compound  symmetry  case  theory  result
potassium tin phosphide K2SnP2  Ibam, No. 72  zinc interstitial  the study of a defect in DD-RSH-CAM (with r2SCAN+rVV10's lattice and size correction)  defect's donor level by DD-RSH-CAM, below the conduction-band bottom 1.00 eV; defect's acceptor level by DD-RSH-CAM, above the valence-band top 2.17 eV; defect's deepest level by DD-RSH-CAM, from the nearer band edge 1.27 eV
ordered GaAs0.875P0.125  F-43m, No. 216  gallium-on-arsenic antisite  the study of a defect in DD-RSH-CAM (with r2SCAN's lattice and size correction)  defect's donor level by DD-RSH-CAM, below the conduction-band bottom 1.34 eV; defect's acceptor level by DD-RSH-CAM, above the valence-band top 0.72 eV; defect's deepest level by DD-RSH-CAM, from the nearer band edge 0.72 eV
In3AsP2  Cc, No. 9  indium-on-arsenic antisite  the study of a defect in DD-RSH-CAM (with r2SCAN+rVV10's lattice and size correction)  defect's donor level by DD-RSH-CAM, below the conduction-band bottom 0.59 eV; defect's acceptor level by DD-RSH-CAM, above the valence-band top 1.00 eV; defect's deepest level by DD-RSH-CAM, from the nearer band edge 0.53 eV
monoclinic As2Se3  -  phosphorus interstitial  the study of a defect in DD-RSH-CAM (with r2SCAN+rVV10's lattice and size correction)  defect's donor level by DD-RSH-CAM, below the conduction-band bottom 1.30 eV; defect's acceptor level by DD-RSH-CAM, above the valence-band top 0.95 eV; defect's deepest level by DD-RSH-CAM, from the nearer band edge 0.95 eV
lanthanum gallium oxide La3Ga5O12  Ia-3d, No. 230  gallium-site manganese  the study of a defect in DD-RSH-CAM (with r2SCAN's lattice and size correction)  defect's donor level by DD-RSH-CAM, below the conduction-band bottom 4.09 eV; defect's acceptor level by DD-RSH-CAM, above the valence-band top 3.42 eV
Mg2ZnSeS2  Cmc21, No. 36  selenium vacancy  the study of a defect in DD-RSH-CAM (with r2SCAN's lattice and size correction)  defect's donor level by DD-RSH-CAM, below the conduction-band bottom 1.98 eV; defect's acceptor level by DD-RSH-CAM, above the valence-band top 4.29 eV; defect's deepest level by DD-RSH-CAM, from the nearer band edge 1.98 eV
H-type La2Si2O7  -  fluorine interstitial  the study of a defect in DD-RSH-CAM (in r2SCAN's lattice)  defect's donor level by DD-RSH-CAM, below the conduction-band bottom 5.60 eV; defect's acceptor level by DD-RSH-CAM, above the valence-band top 2.93 eV; defect's deepest level by DD-RSH-CAM, from the nearer band edge 2.93 eV
Ag2SnTe2S  Cmc21, No. 36  copper interstitial  the study of a defect in DD-RSH-CAM (with r2SCAN+rVV10's lattice and size correction)  defect's donor level by DD-RSH-CAM, below the conduction-band bottom 0.14 eV; defect's acceptor level by DD-RSH-CAM, above the valence-band top 0.67 eV; defect's deepest level by DD-RSH-CAM, from the nearer band edge 0.14 eV